Calculated properties

Within r2SCAN-L, the silver cerium nitride Ag2CeN2 (space group P-3m1) ((0001)-plane biaxial strain: +2.4%, cell clamped out of plane) is found to have a density of electronic states g(E) within roughly 0.2 eV on either side of the Fermi level of 0.166 states/eV per atom, an elastic strain energy of 14.34 meV/atom and a mean in-plane stress σ∥ (positive = tensile) of 6.581 GPa. Within AM05, the manganese zinc carbide Mn2ZnC (space group R-3m) is found to have a density of electronic states g(E) within roughly 0.2 eV on either side of the Fermi level of 0.629 states/eV per atom, a ⟨vF⟩ of 2.424 10⁵ m/s, a degree of spin polarisation around EF of -18.74 % and a max. atomic spin moment ms of 2.188 μB.